formula & space group & system & method & lowest optical phonon at the zone centre (negative if imaginary) [cm⁻¹] \\
\hline
PbAlS2F & P4/mmm & +2.25% shear strain between [001] and [100] & PET-MAD-S 1.6 (machine-learned potential) & -29.68 \\
orthorhombic Sr$_2$ZrTiO$_6$ & Amm2 & - & MACE-MPA-0 (machine-learned potential) & 62.39 \\